DFT results

Crystal; Symmetry; Method; D(E) averaged from about 0.4 eV below to about 0.4 eV above EF [states/eV per atom]
elemental ruthenium; Cmcm; DFT-LDA; 0.802